Simulation summary

wurtzite cadmium sulfide [P6$_3$mc, #186] by HSE06 -> calculated minimum direct energy gap 2.19 eV; vs expt.: band gap 2.45 eV (wurtzite)